First-principles data

Crystal; Space group; System; Theory; Remark; Small-strain shear modulus [GPa]
Co (cobalt); Fm-3m, no. 225; pure shear stress on the (111) plane in the [1-10] direction; PBEsol; -; 91
MgF2 (magnesium fluoride); P42/mnm, no. 136; rutile structure, shear on the (001) plane in the [010] direction, remaining stresses relaxed to zero; r2SCAN; -; 58
PtCoO2; R-3m; delafossite structure, in shear on (0001) along [01-10], other stresses relaxed; r2SCAN; -; 85
Si3N4 (silicon nitride); P31c, no. 159; α-Si3N4 structure type, shear on the (0001) plane along [11-20], all other stress components relaxed; r2SCAN; the indices depend on the axes' setting, which may be turned 180° about c from the usual one; 136
In; I4/mmm; body-centred tetragonal structure, in shear on (011) along [100], other stresses relaxed; r2SCAN; in r2SCAN the structure is unstable, or nearly so, even before it's strained; 6.0
W (tungsten); Pm-3n, no. 223; A15 crystal, shear plane (001), shear direction [110], cell otherwise free to relax; r2SCAN; -; 108
NbAl3 (niobium trialuminide); I4/mmm, no. 139; tI8 D0₂₂, shear loading on (001) toward [010], all other stresses relaxed; r2SCAN; -; 116